Formula; Symmetry; Method; Result
CsYZnTe3; Cmcm, No. 63; HSE06; calculated energy gap 2.11 eV
Na2PdSb; F-43m; isotropic Eliashberg theory in PBEsol; superconducting transition temperature from isotropic Eliashberg theory 1.8 K
RaGa2Ge2; I4/mmm, No. 139; r2SCAN+rVV10; "ρ 6.96 g/cm3; energy above the lowest-energy combination of other phases 89 meV/atom; cohesive energy (E_coh) 3.54 eV atom⁻¹; density of states at the Fermi energy 0.33 per eV per atom"
NH4InBr2; P-4m2, No. 115; r2SCAN+rVV10; total magnetic moment per atom 0.00 μB/atom